Computed values

Calculations on ordered BaRuAs$_{0.5}$P$_{0.5}$ in Imma, orthorhombic with DFT-r2SCAN yield a bulk modulus of 35 GPa.

Calculations on Cs$_{3}$K$_{3}$Te$_{2}$SSe$_{3}$ in R3, rhombohedral with SevenNet-0 (machine-learned potential) yield a bulk modulus of 8 GPa.